Computed values

compound	space group	theory	result
CuNbN2	R-3m	r²SCAN	electron mass (in the ab plane) 0.34 m_e; electron mass (along c) 0.40 m_e
Ni3IrZn4	Pmmm	r²SCAN	states at the Fermi level 0.27 per eV per atom
Ba2Cu2PtO6	Cm	r²SCAN with spin–orbit coupling	orbital moments (spins along b, Pt) 0.011 μB; orbital moments (spins along [1 0 0.22], Pt) -0.007 μB
Hf2IrCu	P4/mmm	r²SCAN	states at Fermi level with spin-orbit coupling 0.69 per eV per atom; cohesive energy with spin-orbit coupling 6.19 eV/atom
Ca2Pt4AgSn3	P-4m2	r²SCAN	interband ε2 (3 eV) 8.2; interband ε2 (5 eV) 5.6
La3PtTe2	I4/mmm	r²SCAN+rVV10	volume 32.1 Å³/atom
Ca8Mg2In	Imm2	r²SCAN	electrons per atom (filled shells, In 5s) 1.7; band centre from the Fermi level (filled shells, In 5s) -5.17 eV; electrons per atom (filled shells, In 5p) 4.0; band centre from the Fermi level (filled shells, In 5p) -1.13 eV
KCuTiBr6	C2	r²SCAN+rVV10	formation energy -1.23 eV/atom